- hydroxylated anatase TiO2 (001) surface, 4.7 terminal OH nm⁻², etch step HBr(g) → Br (on 1 Ti) + H (on 1 O) (HBr splitting its H-Br bond, starting over Ti and O), 1.28 nm² surface cell: ωB97M-V//r2SCAN+rVV10 (remark: not checked against measurements; other bonds change too) reaction energy of the same dissociation from separated reactants to the lowest-energy product found (bonding may differ from the equation) -0.64 eV